reaction AlH(Me-amd)* → Al(Me-amd)* + H* on Ru(0001), Me-amd: N,N'-dimethylacetamidinate by r²SCAN+rVV10//rev-vdW-DF2 (remark: this method puts whole depositions too far uphill) => Δ_rE for separately adsorbed species -0.18 eV